Calculated properties

Compound, Case, Theory, Remark, Minimum Al–O bond length [Å], Al-O bond length (max) [Å], Length of the Al-C bond to the adsorbed species [Å]
clean α-Al2O3(0001) surface, "surface Al atom (bonded to 3 O, and to C of the adsorbate; 0.6 Å above the adsorbate-free surface's top heavy atom; one of 2 alike) beside reacted AlMe3 (split into CH3Al (on O) and 2 × CH3 (on Al)), at a coverage of 0.73/nm²", r²SCAN+rVV10, other products may be lower, 1.73, 1.88, 1.95